According to r2SCAN on HSE06 geometries, Rh on Si's site in diamond cubic Si in Fd-3m (charge 0, spin 1/2, about C3v symmetry, nucleus: Rh with 4 Si at 2.30 to 2.34 Å, part of the defect, 2.34 Å from the atom with the most spin) (remark: sensitive to the k-mesh) has a N↑ − N↓ in the atom's Voronoi cell of 0.217 electrons.